Compound, Symmetry, System, Method, Remark, Result
Li-Al compound LiAl, I41/amd, "neutral missing Al atom, -0.75% biaxial strain in the (001) plane, 32-atom supercell", PBEsol, "doubtful: the k-mesh, or the interpolation on it, may be too coarse", mean density of states in a window of roughly ±0.4 eV centred on E_F 0.189 states/eV per atom
barium magnesium lead antimonide Ba2Mg4PbSb3, P-4m2, -, PBEsol, -, mean density of states in a window of roughly ±0.4 eV centred on E_F 0.375 states/eV per atom
ordered NbS1.25Se0.75, P3m1, -, LDA, "doubtful: the average over energy may be far from the value at the Fermi level itself, and can even change the other way", mean density of states in a window of roughly ±0.4 eV centred on E_F 0.703 states/eV per atom
CoPtSi2, Pmc21, "Cu substituting for Co, 1 in 8", LDA, -, mean density of states in a window of roughly ±0.4 eV centred on E_F 0.275 states/eV per atom
Cu3AsSe4, Fmm2, -, PBE, -, mean density of states in a window of roughly ±0.4 eV centred on E_F 0.509 states/eV per atom
Hf3S2Se2Te2, -, sheet, PBEsol, doubtful, mean density of states in a window of roughly ±0.4 eV centred on E_F 0.158 states/eV per atom
TaMoS3Se, P3m1, -, PBE+D3(BJ), -, mean density of states in a window of roughly ±0.4 eV centred on E_F 0.355 states/eV per atom
ordered W0.5Mo0.5N, P63/mmc, -, optB88-vdW, -, mean density of states in a window of roughly ±0.4 eV centred on E_F 0.399 states/eV per atom
LiPd2Tl, I4/mmm, "Cd substituting for Tl, 1 in 8", LAK, -, mean density of states in a window of roughly ±0.4 eV centred on E_F 0.259 states/eV per atom
Ba-Ga-Sn compound BaGa4Sn, P3m1, -, WC, -, mean density of states in a window of roughly ±0.4 eV centred on E_F 0.447 states/eV per atom
LaPd2AsP, I4mm, -, vdW-DF-cx, -, mean density of states in a window of roughly ±0.4 eV centred on E_F 0.333 states/eV per atom; ΔH_mix relative to LaPd2As2 (I4/mmm) and LaPd2P2 (I4/mmm) 0.898 meV atom⁻¹
As, Cmce, "Ge on a lattice site, 1-in-24 replacement", PBE+D3(BJ), -, mean density of states in a window of roughly ±0.4 eV centred on E_F 0.174 states/eV per atom
Mo3Al3Si2Ge, C2, -, PBE, -, mean density of states in a window of roughly ±0.4 eV centred on E_F 0.462 states/eV per atom; ΔH_mix relative to MoAlGe (P3212) and MoAlSi (P3212) 3.807 meV atom⁻¹
Be-Cu-Cd compound Be4CuCd, F-43m, "neutral missing Cu atom, periodic cell with 24 atoms", PBEsol, doubtful, mean density of states in a window of roughly ±0.4 eV centred on E_F 0.149 states/eV per atom
MoAlB MAB phase, -, -, r²SCAN, -, mean density of states in a window of roughly ±0.4 eV centred on E_F 0.203 states/eV per atom
Cu3SSe2, Cmcm, "Cl substituting for Se, 1 in 12", PBE, -, mean density of states in a window of roughly ±0.4 eV centred on E_F 0.445 states/eV per atom
tantalum molybdenum selenide TaMoSe4, P-6m2, "neutral missing Mo atom, periodic cell with 24 atoms", r²SCAN, -, mean density of states in a window of roughly ±0.4 eV centred on E_F 0.650 states/eV per atom
ordered Hf0.5Ti1.5CN, Pm, "Zr on the Ti site (site 3 of 3), 1-in-12 replacement", r²SCAN, -, mean density of states in a window of roughly ±0.4 eV centred on E_F 0.295 states/eV per atom
tetragonal BaFe2As2, I4/mmm, "P on the As site, with 25% phosphorus", LAK, doubtful, mean density of states in a window of roughly ±0.4 eV centred on E_F 0.641 states/eV per atom
Ti, Fm-3m, "neutral N interstitial, 27-atom cell", revPBE, -, mean density of states in a window of roughly ±0.4 eV centred on E_F 1.558 states/eV per atom
Cu-Sn-Bi compound Cu3Sn2Bi, P-3m1, "As on the Sn site (site 1 of 2), with 25% arsenic", PBEsol, -, mean density of states in a window of roughly ±0.4 eV centred on E_F 0.387 states/eV per atom
4H-NbSe2, -, -, PBEsol, doubtful, mean density of states in a window of roughly ±0.4 eV centred on E_F 0.702 states/eV per atom
Be4NiSi, F-43m, "As substituting for Si, 1 in 8", WC, doubtful, mean density of states in a window of roughly ±0.4 eV centred on E_F 0.237 states/eV per atom
ordered Hf0.75Ti0.25C, R-3m, "neutral B interstitial, periodic cell with 32 atoms", PBEsol, -, mean density of states in a window of roughly ±0.4 eV centred on E_F 0.182 states/eV per atom
Ga4C, R-3m, -, PBEsol, -, mean density of states in a window of roughly ±0.4 eV centred on E_F 0.288 states/eV per atom
TiPtSe4, P-3m1, "neutral Se vacancy (next to 3 Pt), 24-atom cell", rev-vdW-DF2, -, mean density of states in a window of roughly ±0.4 eV centred on E_F 0.397 states/eV per atom
Ru-Co-Al compound RuCoAl4, R-3m, -, LDA (VWN), -, mean density of states in a window of roughly ±0.4 eV centred on E_F 0.520 states/eV per atom
tantalum tungsten nitride TaWN2, Pmm2, (010) biaxial strain ε = +1% (a {11-20} plane of the underlying hexagonal structure), LDA, -, mean density of states in a window of roughly ±0.4 eV centred on E_F 0.403 states/eV per atom
La-Mg-Al compound LaMg2Al3, P6/mmm, -, r²SCAN, -, mean density of states in a window of roughly ±0.4 eV centred on E_F 0.447 states/eV per atom
strontium titanium rhenium oxide Sr2TiReO6, Fm-3m, "La on the Sr site, 1-in-8 replacement", r²SCAN, -, mean density of states in a window of roughly ±0.4 eV centred on E_F 0.162 states/eV per atom; spin polarization near E_F -7.49 %; M_tot per cell 10.7 μB; maximum local spin moment 2.071 μB
Si2CGe, P3m1, "neutral missing Si atom (site 1 of 4), periodic cell with 32 atoms", PBE, -, mean density of states in a window of roughly ±0.4 eV centred on E_F 0.189 states/eV per atom
ScAuSi, P-6m2, "Ag substituting for Au, 1 in 8", r²SCAN, -, mean density of states in a window of roughly ±0.4 eV centred on E_F 0.377 states/eV per atom